First-principles data

| crystal | case | method | remark | log10[k(400 °C)/s⁻¹] | log10[k(600 °C)/s⁻¹] | log10[k(800 °C)/s⁻¹] | log10[k(1000 °C)/s⁻¹] |
|---|---|---|---|---|---|---|---|
| otherwise H-covered Si(001)-2×1, strained by +1.5% in its plane | reaction Cl* + H* → HCl(g) (recombinative desorption; both atoms leave one Si atom) with both atoms from the first of two neighbouring top atoms that aren't dimerised (SiH-Cl and SiH-H), 2.44 nm² cell | transition-state theory on RPBE//r2SCAN+rVV10 | r2SCAN+rVV10 missed its lab check on barriers | -3.3 | 0.7 | 3.2 | 4.9 |